Calculated properties

We ran r2SCAN meta-GGA on KGdW2O8 (space group C2/c) and found that its VB1–VB2 splitting in the spin channel of the VBM is 0.01 eV.
When HfBiCa2O6 (space group R3) is calculated with r2SCAN meta-GGA, the VB1–VB2 splitting in the spin channel of the VBM is 1.52 eV.
We ran r²SCAN+rVV10 on monoclinic CsCeGeSe<sub>4</sub> (space group P2<sub>1</sub>) and found that its VB1–VB2 splitting in the spin channel of the VBM is 0.00 eV and its energy separation between the spin-up and spin-down valence-band maxima is 1.01 eV.
When monoclinic AgPuTeSe (space group C2/m) is calculated with r²SCAN+rVV10, the VB1–VB2 splitting in the spin channel of the VBM is 0.01 eV.
We ran r²SCAN+rVV10 on Rb2NpSbTe4 (space group P2/m) and found that its VB1–VB2 splitting in the spin channel of the VBM is 0.00 eV.
When monoclinic PbTcCl<sub>6</sub> (space group C2/m) is calculated with r²SCAN+rVV10, the VB1–VB2 splitting in the spin channel of the VBM is 0.07 eV.
We ran r²SCAN+rVV10 on monoclinic Na<sub>2</sub>CeSbSe<sub>4</sub> (space group P2/m) and found that its VB1–VB2 splitting in the spin channel of the VBM is 0.94 eV and its energy separation between the spin-up and spin-down valence-band maxima is 0.95 eV.
We ran r2SCAN meta-GGA on LiNd2OsO6 (space group P21/c) and found that its VB1–VB2 splitting in the spin channel of the VBM is 0.10 eV.
When CuZnSnO4 (space group Imma) is calculated with r2SCAN meta-GGA, the VB1–VB2 splitting in the spin channel of the VBM is 0.00 eV.
We ran r²SCAN+rVV10 on NpInNaS4 (space group Imma) and found that its VB1–VB2 splitting in the spin channel of the VBM is 0.00 eV.
When Au(AsF6)F (space group Imma) is calculated with r2SCAN meta-GGA, the VB1–VB2 splitting in the spin channel of the VBM is 0.19 eV.
We ran r²SCAN+U on Na2TiCl4 (space group Pbam) and found that its VB1–VB2 splitting in the spin channel of the VBM is 0.00 eV.
When monoclinic CuMnInTe<sub>3</sub> (space group Cm) is calculated with r²SCAN+rVV10, the VB1–VB2 splitting in the spin channel of the VBM is 0.04 eV.
We ran r2SCAN meta-GGA on ZnCu2B2O6 (space group P2_1/c) and found that its VB1–VB2 splitting in the spin channel of the VBM is 0.00 eV.
We ran r²SCAN+U on monoclinic Sr<sub>2</sub>TmMoO<sub>6</sub> (space group C2/m) and found that its VB1–VB2 splitting in the spin channel of the VBM is 1.62 eV.
We ran r²SCAN+U+rVV10 on monoclinic CuNiI<sub>4</sub> (space group C2) and found that its VB1–VB2 splitting in the spin channel of the VBM is 0.02 eV.